DFT results

DFT-r2SCAN run on ErAs (erbium arsenide) (space group Fm-3m) finished: ρ_calc = 8.49 g/cm^3, energy relative to competing phases = -475 meV/atom, electronic density of states at the Fermi level N(EF) = 0.08 per eV per atom
r2SCAN+U run on MnTi2Cl6 (space group P-31m) finished: average volume per atom = 24.4 A^3/atom
DFT-r2SCAN run on LiF (space group Amm2) finished: net spin moment = 0.00 μB per atom
DFT-r2SCAN run on SrCaSi2N4 (space group I-4) finished: ρ_calc = 3.96 g/cm^3, cohesive energy Ec = 5.41 eV atom⁻¹
r2SCAN+rVV10 run on CrO3 (chromium trioxide) (space group R3) finished: E_form = -1.54 eV atom⁻¹ [experimental value: CrO3 (Ama2): formation enthalpy = -578 kJ/mol (298 K)]
r2SCAN linear response run on CoRuP (space group Pnma), transition: Curie finished: mean-field TC from linear-response exchange parameters = 669 K, Weiss constant θ from linear-response Jij = 669 K, spin-wave bandwidth (linear response) = 319 meV, spin-wave stiffness D from linear response = 520 meV Å²
DFT-r2SCAN run on Y4Cu3Al5 (space group P2/m) finished: calculated band gap = 0.00 eV
HSEsol run on CsAgPdCl6 (space group F-43m) finished: average volume per atom = 26.9 A^3/atom
optB86b-vdW run on LuOBr (space group P4/nmm) finished: ρ_calc = 7.64 g/cm^3, energy relative to competing phases = 18 meV/atom
DFT-HSE06 run on Hg3TeBr6 (space group P1) finished: calculated band gap = 1.78 eV
DFT-r2SCAN run on KTaV2O8 (space group P-3m1), no spin finished: bulk modulus B0 = 40 GPa
r2SCAN+U+rVV10 run on Ac2NiReO6 (space group R-3) finished: E_form = -2.69 eV atom⁻¹